DFT results

At the r²SCAN+rVV10 level, cubic SrF2(111) grown on trigonal Ge2Sb2Te5(0001) shows an ideal work of separation of 0.249 J m⁻², a shortest interfacial contact distance of 3.63 Å and an interface dipole of 0.0990 eV.
At the r²SCAN+rVV10 level, hexagonal GaN(11-20) grown on orthorhombic Bi2MoO6(100) shows an ideal work of separation of 1.95 J m⁻², a shortest interfacial contact distance of 1.87 Å and an interface dipole of -0.641 eV.
According to r²SCAN+rVV10, rhombohedral ScBO3(10-11) grown on monoclinic Te2O5(001) has an ideal work of separation of 1.33 J m⁻², a shortest interfacial contact distance of 1.90 Å and an interface dipole of -0.574 eV.
At the r²SCAN+rVV10 level, orthorhombic Ta3N5(001) grown on rhombohedral CaPtF6(01-12) shows an ideal work of separation of 0.725 J m⁻², a shortest interfacial contact distance of 2.03 Å and an interface dipole of -1.47 eV.
At the r²SCAN+rVV10 level, cubic ZnTe(110) grown on cubic Cs2SnCl6(110) shows an ideal work of separation of 0.115 J m⁻², a shortest interfacial contact distance of 3.53 Å and an interface dipole of -0.0407 eV.
At the r²SCAN+rVV10 level, trigonal SnS2(0001) grown on rhombohedral Bi2Te2S(0001) shows an ideal work of separation of 0.224 J m⁻², a shortest interfacial contact distance of 3.60 Å and an interface dipole of 0.125 eV.
At the r²SCAN+rVV10 level, monoclinic Pd5B2(100) grown on tetragonal SnO2(100), lattice match 2 (remark: this method failed a lab check: work of separation) shows an ideal work of separation of 2.68 J m⁻².
According to r²SCAN+rVV10, Pm-3m SrHg(110) on Fm-3m CaF2(110) (remark: this method failed a lab check: work of separation) has an ideal work of separation of 1.05 J m⁻².